Calculated properties

## gas-phase electron-impact dissociative ionization SiF2BrI + e⁻ → F⁺ + SiFBrI + 2e⁻
PBE0-D3(BJ)//ωB97X-D3(BJ) results
remark: not checked against measurements
0 K thermochemical threshold energy: 23.68 eV